Hf₃Ta₄N₇ (space group C2/m) by r2SCAN+SOC => electronic density of states near the Fermi level (within about 0.4 eV) 0.240 states/eV per atom
Mg₆GeO₈ (space group Fm3̄m), -1.6% biaxial strain in the (001) plane by HSE => calculated Eg (direct) 6.349 eV, directionally averaged hole effective mass (harmonic mean) 1.244 mₑ, total energy per atom referenced to zero strain 5.257 meV/atom, mean biaxial stress (tension positive) -5.338 GPa
CaReF₆ (space group R3̄m) by TM => ΔEf -2.71 eV atom⁻¹
MoSi₄C₅ (space group R3m), -0.5% biaxial strain in the (0001) plane by GGA-PBEsol => electronic density of states near the Fermi level (within about 0.2 eV) 0.141 states/eV per atom, total energy per atom referenced to zero strain 1.000 meV/atom, mean biaxial stress (tension positive) -2.846 GPa
In₃GaP₂As₂ (space group C2) by PBEsol+D3(BJ) (remark: doubtful: it includes the strain energy of another functional's geometry) => configurational energy (Amm2 ordering taken as zero) 2.180 meV/atom
WTi₃O₈ (space group Immm), +1.2% biaxial strain in the (001) plane by GGA-PBEsol (remark: doubtful) => cell volume per atom 10.8 Å3/atom
TiIrO₄ (space group P4̄2₁m) by r²SCAN => electronic density of states near the Fermi level (within about 0.4 eV) 0.350 states/eV per atom, configurational energy (I41md ordering taken as zero) -11.31 meV/atom
CaLaNi₄Ge₄ (space group P4/mmm) by MACE-MPA-0 (machine-learned potential) => G_VRH 41.31 GPa, Young's modulus (Voigt–Reuss–Hill average) 107.3 GPa, single-crystal elastic constant C11 155.6 GPa, single-crystal elastic constant C12 32.88 GPa, single-crystal elastic constant C13 72.41 GPa, single-crystal elastic constant C33 133.7 GPa